DFT results

ZrSnS$_4$ in P2/m, monoclinic, ultrathin sheet, layer number N = 1
functional: hybrid DFT (HSE06)
E$_{vac}$ − E$_{VBM}$: 7.22 eV